Calculated properties

Formula, Symmetry, Case, Method, Remark, Result
theta-Al₂O₃, -, "vacancy-assisted diffusion of substitutional Cl on O sites, path: the lowest for long-range travel along one line, charge +1", HSE06, a rival form or path lies close; not checked against measurements, migration volume (positive if pressure raises the barrier) 1.9 Å³; slope of the migration barrier with tensile biaxial strain in the (001) plane -2 meV/%; slope of the migration barrier with tensile strain under uniaxial stress along [100] 133 meV/%
cubic Y2O3, Ia-3, "F migration by the vacancy mechanism, path: the lowest for long-range travel, on O's site, paired with a vacancy of O, charge +3", PBEsol, the pair may not be bound; a rival form or path lies close; not checked against measurements, migration volume (positive if pressure raises the barrier) 2.8 Å³; slope of the migration barrier with tensile biaxial strain in the (001) plane (minimum over orientations) -116 meV/%; slope of the migration barrier with tensile biaxial strain in the (001) plane (maximum over orientations) 46 meV/%; slope of the migration barrier with tensile strain under uniaxial stress along [110] (minimum over orientations) -56 meV/%; slope of the migration barrier with tensile strain under uniaxial stress along [110] (maximum over orientations) 22 meV/%
rhombohedral LaAlO3, R-3c, "Si migration by the interstitial mechanism, path: the lowest for long-range travel, charge +4", r2SCAN, "rough, as the host's stress is far from linear; depends on the cell's size; a rival form or path lies close; not checked against measurements", migration volume (positive if pressure raises the barrier) 5.9 Å³; slope of the migration barrier with tensile biaxial strain in the (001) plane 64 meV/%; slope of the migration barrier with tensile strain under uniaxial stress along [100] (minimum over orientations) -92 meV/%; slope of the migration barrier with tensile strain under uniaxial stress along [100] (maximum over orientations) 93 meV/%
α-quartz GeO₂, "P3₁21, no. 152", "interstitial Pt (Ptᵢ) diffusion, path: the lowest for long-range travel along one line, charge +2", r2SCAN, a rival form or path lies close; not checked against measurements, migration volume (positive if pressure raises the barrier) 10.7 Å³; slope of the migration barrier with tensile biaxial strain in the (001) plane -49 meV/%; slope of the migration barrier with tensile strain under uniaxial stress along [100] (minimum over orientations) -28 meV/%; slope of the migration barrier with tensile strain under uniaxial stress along [100] (maximum over orientations) 7 meV/%
cubic Sc₂O₃, -, "vacancy-assisted diffusion of substitutional Mg on Sc sites, path: the lowest for long-range travel, charge -4", r2SCAN, the pair may not be bound; a rival form or path lies close; not checked against measurements, migration volume (positive if pressure raises the barrier) 3.2 Å³; slope of the migration barrier with tensile biaxial strain in the (001) plane (minimum over orientations) -180 meV/%; slope of the migration barrier with tensile biaxial strain in the (001) plane (maximum over orientations) 93 meV/%; slope of the migration barrier with tensile strain under uniaxial stress along [110] (minimum over orientations) -98 meV/%; slope of the migration barrier with tensile strain under uniaxial stress along [110] (maximum over orientations) 58 meV/%
zinc-blende GaP, F-43m, "Hf migration by the vacancy mechanism, path: the lowest for long-range travel, on Ga's site, paired with a vacancy of Ga, charge -2", HSE06, a rival form or path lies close; not checked against measurements, migration volume (positive if pressure raises the barrier) 6.0 Å³; slope of the migration barrier with tensile biaxial strain in the (001) plane (minimum over orientations) -100 meV/%; slope of the migration barrier with tensile biaxial strain in the (001) plane (maximum over orientations) 29 meV/%; slope of the migration barrier with tensile strain under uniaxial stress along [110] (minimum over orientations) -58 meV/%; slope of the migration barrier with tensile strain under uniaxial stress along [110] (maximum over orientations) 45 meV/%
wurtzite BeO, -, "interstitial F (Fᵢ) diffusion, path: the lowest for long-range travel, charge +1", HSE06, a rival form or path lies close; not checked against measurements, migration volume (positive if pressure raises the barrier) -0.4 Å³; slope of the migration barrier with tensile biaxial strain in the (001) plane 70 meV/%; slope of the migration barrier with tensile strain under uniaxial stress along [100] (minimum over orientations) -13 meV/%; slope of the migration barrier with tensile strain under uniaxial stress along [100] (maximum over orientations) 105 meV/%